| compound | symmetry | functional | formation enthalpy [eV atom⁻¹] | measured |
|---|---|---|---|---|
| FeRbS$_{2}$ | Immm | r2SCAN+rVV10 | -1.05 | - |
| Pt$_{2}$IrNi$_{2}$Y | Cmmm | r²SCAN | -0.56 | - |
| Ba$_{2}$NF | I4$_{1}$/amd | r²SCAN | -1.92 | - |
| Aurivillius-phase Ta$_{2}$Bi$_{2}$SrO$_{9}$ | Cmc2$_{1}$ | r²SCAN | -2.60 | - |
| PtSiS | P2$_{1}$3 | HSE06 | -0.82 | - |
| Ga$_{2}$PbBr$_{4}$ | Cmmm | r2SCAN+rVV10 | -0.69 | - |
| α-TeI | P$\bar{1}$ | r2SCAN+rVV10 | -0.08 | formation enthalpy -7.91 kJ/mol (α, 298.15 K, e.m.f.) |
| 1T-TiSeS | - | vdW-DF3-opt2 | -1.28 | - |
| TlAuPo | Pmma | r2SCAN+rVV10 | -0.10 | - |
| TiNd$_{2}$N$_{2}$S$_{2}$ | I4/mmm | r²SCAN | -2.06 | - |
| PdAg5CdIn | P4/mmm | r²SCAN | -0.14 | - |
| ilmenite-type MgSiO$_{3}$ | - | HSE06 | -2.83 | formation enthalpy -1486.6 kJ/mol (ilmenite, 298.15 K) |
| BiBrCl$_{2}$ | Pnma | r2SCAN+rVV10 | -1.07 | - |
| AlInCd$_{2}$S$_{4}$ | I$\bar{4}$2m | HSE06 | -0.75 | - |
| AlLiCs$_{2}$Cl$_{6}$ | Fm$\bar{3}$m | HSE06 | -1.93 | - |
| AlLaH$_{6}$ | R$\bar{3}$ | r²SCAN | -0.42 | - |
| pyrite FeS$_{2}$ | Pa$\bar{3}$ | r2SCAN+rVV10 | -0.56 | formation enthalpy -178.2 kJ/mol |
| GaB$_{2}$F$_{7}$ | C2 | r2SCAN+rVV10 | -2.78 | - |
| Tl$_{2}$NaKCl$_{6}$ | R3 | r2SCAN+rVV10 | -1.53 | - |
| Ag2ZnSiO4 | P2/c | r²SCAN | -1.58 | - |
| KGa2AlF6 | Fm-3m | r²SCAN | -2.72 | - |
| PbLa2S4 | Cc | r2SCAN+rVV10 | -2.01 | - |
| GaZnLi | P$\bar{6}$m2 | r²SCAN | -0.24 | - |
| Ca5MgW2O12 | R3 | r²SCAN | -3.00 | - |
| Rb$_{2}$SeBr$_{2}$Cl$_{4}$ | I4/mmm | r2SCAN+rVV10 | -1.29 | - |
| AlPS$_{4}$ | I$\bar{4}$ | r2SCAN+rVV10 | -0.69 | - |
| AlInTe$_{2}$ | Pmn2$_{1}$ | r2SCAN+rVV10 | -0.36 | - |
| BaHI | P4/nmm | r2SCAN+rVV10 | -1.47 | - |
| Al$_{2}$ZnTe | P4/mmm | r2SCAN+rVV10 | 0.32 | - |
| Zn$_{2}$AuSc | F$\bar{4}$3m | PBEsol | -0.49 | - |
| Nb$_{2}$SnCCl$_{2}$ | P$\bar{3}$m1 | PBEsol | -0.88 | - |
| LaF3 | P63cm | r²SCAN | -4.51 | LaF3 (hexagonal, P-3c1): formation enthalpy -1700 kJ/mol (298 K) |